* beta-Si3N4 (space group P63/m), C on Si's site next to Ti on Si's site, net spin 0 μB at charge 0 and 1 μB at charge -1, in a metastable form at charge 0: DD-r2SCAN (remark: such barriers missed their lab check, and real ones can be far lower) ΔE_b for h⁺ capture (Marcus), initial charge state -1 2.44 eV
* sphalerite ZnSe, arsenic substituting for selenium, total magnetic moment 0 μB for q = +1 and 1 μB for q = 0: HISS (remark: this method missed its lab check) charge-state transition level (+/0) referenced to the VBM 0.40 eV, charge-state transition level (+/0) under the CBM 2.46 eV
* ZrN (space group Fm-3m, cubic), relaxed shear on the (110) plane in the [1-10] direction at a fixed hydrostatic pressure of −2 GPa, stress and strain measured from equilibrium at that pressure: r²SCAN (remark: past the first instability in r2SCAN) ΔV/V_0 at shear strain γ = 14% 3.1 %, ΔV/V_0 at shear strain γ = 17.5% 4.7 %, ΔV/V_0 at shear strain γ = 21% 6.6 %, ΔV/V_0 at shear strain γ = 24.5% 8.6 %
* CH3Cl adsorbed on HfN(100) exposing both Hf and N atoms: r2SCAN+rVV10//rev-vdW-DF2 (remark: the same calculation in rev-vdW-DF2 missed its lab check) chemisorption or physisorption energy (negative if bound) -0.69 eV, E_f [CH4(g)/HCl(g)/H2(g) reference] 0.25 eV